First-principles data

LDA gives orthorhombic MnCoSi(100) [No. 62] (d_slab = 11.2 Å) an E_vac − E_F of 4.38 eV.
rev-vdW-DF2 predicts that orthorhombic TiB(001) [No. 62] (d_slab = 4.5 Å) has an E_vac − E_F of 4.04 eV.
LDA gives the (010) surface of TiTaAl4 [Amm2] (3.9 Å film) an E_vac − E_F of 4.38 eV.
LDA predicts that a (0001) surface slab of Ru (with a thickness of about 9 Å) has an E_vac − E_F of 5.39 eV.